Relaxed structures from a DFT study of a free-standing (112) film of 8 cation layers cut from tetragonal (P42/nmc) Hf0.5Zr0.5O2; indexed on a 3.6 × 3.6 × 5.2 Å cell, Hf and Zr in alternate planes, 2×1 cell, bare

They can include metastable forms, forms that only their symmetry keeps from distorting, and reference structures, such as a clean host or a free molecule. Many lattices were held, and may come from another functional. Learned potentials proposed many of the starting structures, and made any amorphous part.

A film (16 Hf, 64 O and 16 Zr atoms), relaxed in r2SCAN+rVV10:
96
Lattice="10.1249 0 0 0 7.2434 0 0 0 27.1" pbc="T T F"
O 1.053 1.349 7.044
O 6.116 1.348 7.044
O 3.919 5.706 7.001
O 8.982 5.706 7.001
O 1.473 5.815 7.194
O 6.535 5.815 7.194
Zr 2.635 0.255 7.458
Zr 7.697 0.254 7.458
Hf 2.718 4.142 7.462
Hf 7.781 4.142 7.462
O 3.566 2.264 7.558
O 8.628 2.264 7.558
O 0.925 3.728 8.359
O 5.987 3.728 8.359
Hf 0.19 1.904 8.814
Hf 5.252 1.904 8.814
Zr 0.169 5.7 8.762
Zr 5.232 5.7 8.762
O 3.963 0.151 9.11
O 9.025 0.151 9.11
O 1.458 0.208 9.232
O 6.52 0.208 9.232
O 3.438 4.553 9.221
O 8.5 4.553 9.221
O 3.969 2.267 10.585
O 9.031 2.267 10.585
O 1.435 2.361 10.72
O 6.498 2.361 10.72
O 0.863 5.109 10.657
O 5.925 5.109 10.657
Hf 2.716 0.578 10.901
Hf 7.779 0.578 10.901
Zr 2.684 4.028 11.071
Zr 7.747 4.028 11.071
O 3.411 6.007 11.502
O 8.474 6.007 11.502
O 0.876 0.242 11.955
O 5.939 0.242 11.955
Zr 0.171 2.186 12.438
Zr 5.233 2.186 12.438
Hf 0.169 5.688 12.558
Hf 5.231 5.688 12.558
O 3.378 1.157 12.804
O 8.441 1.157 12.804
O 3.961 3.877 12.762
O 9.023 3.877 12.762
O 1.43 3.979 12.863
O 6.492 3.979 12.863
O 3.961 6.044 14.24
O 9.023 6.044 14.24
O 0.847 1.623 14.298
O 5.91 1.623 14.298
O 1.429 6.147 14.341
O 6.491 6.147 14.341
Hf 2.699 4.336 14.545
Hf 7.762 4.336 14.545
Zr 2.702 0.593 14.665
Zr 7.764 0.593 14.665
O 3.407 2.538 15.148
O 8.469 2.538 15.148
O 0.88 4.017 15.602
O 5.942 4.017 15.602
Zr 0.151 5.995 16.032
Zr 5.214 5.995 16.032
Hf 0.185 2.203 16.2
Hf 5.247 2.203 16.2
O 3.966 0.42 16.384
O 9.029 0.42 16.384
O 3.393 4.915 16.445
O 8.455 4.915 16.446
O 1.437 0.512 16.516
O 6.5 0.512 16.516
O 3.989 2.573 17.87
O 9.052 2.573 17.87
O 0.906 5.472 17.882
O 5.969 5.472 17.882
O 1.432 2.63 17.991
O 6.495 2.63 17.991
Hf 2.721 0.878 18.286
Hf 7.783 0.878 18.286
Zr 2.701 4.325 18.341
Zr 7.763 4.325 18.341
O 3.455 6.296 18.744
O 8.518 6.296 18.744
O 1.037 0.518 19.546
O 6.1 0.517 19.546
Zr 0.104 2.526 19.643
Zr 5.166 2.525 19.643
Hf 0.187 5.883 19.641
Hf 5.25 5.883 19.641
O 4.005 4.209 19.909
O 9.067 4.209 19.909
O 3.585 1.432 20.057
O 8.648 1.431 20.057
O 1.389 4.318 20.099
O 6.452 4.318 20.099
